{"compound": "reaction Ru(EtCp)2* + O* → Ru(cyclo[C(CHCH3)CHCHCHCH])(EtCp)* + OH* on Ru(10-11)", "method": "optB88-vdW//rev-vdW-DF2", "remark": "this method puts whole depositions too far uphill", "reaction energy (each species adsorbed separately) [eV]": -2.22}
{"compound": "CHNH(a) → CH(a) + NH(a) on the molybdenum (321) surface", "method": "RPBE//rev-vdW-DF2", "remark": "not checked against measurements", "reaction energy (each species adsorbed separately) [eV]": -0.91}